Calculated properties

Calculations on Hf on the Al site paired with N on the O site (Hf$_{Al}$–N$_{O}$) in rhombohedral AlLaO$_3$ in R$\bar{3}$c (C1 geometry, q = 0) with RPBE at r2SCAN's lattice (remark: the structure changed as it relaxed) yield a bond length N-Al (at the defect) of 1.861 Å.

With r2SCAN meta-GGA, we obtain for a substitutional Al impurity paired with a substitutional N impurity (Al$_{Ge}$–N$_{Ge}$) in α-Ge (trigonal C_3v center with net charge 0, cell parameters taken from experiment) a bond length N-Al (at the defect, 64-site cell, one k-point) of 2.011 Å and a net spin moment of 0 μB.